crystal & case & method & mean Bader charge of Ga [e] & mean Bader charge of Zr [e] & mean Bader charge of O [e] \\
\hline
Ga-doped monoclinic ZrO$_{2}$ (P21/c) with Ga on 12.5% of cation sites and charge-compensating vacancies on 3.12% of O sites & clamped to the polar phase's (001) plane at 0% biaxial strain, in its own lowest orientation, one quasi-random Zr28Ga4O62 cell & r²SCAN+rVV10 & 2.01 & 2.67 & -1.34 \\